Calculated properties

- homogeneous gas-phase protolytic reaction between SiCl2(OCH3)2 and CH3OH producing SiCl(OCH3)3 and HCl: PBE0-D3(BJ)//ωB97X-D3(BJ) (remark: the same calculation in ωB97M-V missed its lab check on activation energies; part of the path wasn't followed, so the barrier may be higher) activation enthalpy at 298 K (from separated reactants, singlet path) 58.6 kJ/mol
- the gas-phase ligand exchange SiHCl3 + SiF4 → SiCl3F + SiHF3: PW6B95-D3(BJ)//ωB97X-D3(BJ) (remark: not checked against measurements) activation enthalpy at 298 K (from separated reactants, singlet path) 178.8 kJ/mol
- gas-phase oxidative addition Rh(C2H4)2(acac) + HI → RhH(C2H4)2(acac)I, acac: acetylacetonate: ωB97M-V//ωB97X-D3(BJ) (remark: this method missed its lab check on activation energies; part of the path wasn't followed, so the barrier may be higher) activation enthalpy at 298 K (from separated reactants, singlet path) 12.3 kJ/mol
- metathesis reaction HfH2Cl2 + SiH4 → HfH3Cl + SiH3Cl in the gas phase: CCSD(T)//ωB97X-D3(BJ) (remark: not checked against measurements; the saddle lies below the separated products; its basis overbinds saddles with such heavy atoms, so the barrier is probably too low) activation enthalpy at 298 K (from separated reactants, singlet path) 107.0 kJ/mol
- homogeneous gas-phase protolytic reaction between WBr4I and HI producing WBr3I2 and HBr: PW6B95-D3(BJ)//ωB97X-D3(BJ) (remark: the same calculation in ωB97M-V missed its lab check on activation energies; strong spin-orbit coupling is left out) activation enthalpy at 298 K (from separated reactants, doublet path) 7.5 kJ/mol
- the gas-phase protolysis HfI4 + (CH3)3CNH2 → Hf((CH3)3CNH)I3 + HI: PBE0-D3(BJ)//ωB97X-D3(BJ) (remark: the same calculation in ωB97M-V missed its lab check on activation energies; the saddle lies below the separated products) activation enthalpy at 298 K (from separated reactants, singlet path) 45.1 kJ/mol
- gas-phase protolysis Ru(C2H5)Cp(CO)2 + CH3SH → Ru(CH3S)Cp(CO)2 + C2H6: ωB97M-V//ωB97X-D3(BJ) (remark: this method missed its lab check on activation energies) activation enthalpy at 298 K (from separated reactants, singlet path) 183.7 kJ/mol
- metathesis reaction WH(O)Cl3 + AlH3 → WH2(O)Cl2 + AlH2Cl in the gas phase: ωB97M-V//ωB97X-D3(BJ) (ωB97X-V for some structures) (remark: not checked against measurements) activation enthalpy at 298 K (from separated reactants, singlet path) -12.0 kJ/mol